{"compound": "monoclinic Cu₂GeS₃", "method": "HSE06", "largest eigenvalue of the κl tensor at 300 K (HSE06 + BTE) [W m⁻¹ K⁻¹]": 4.45}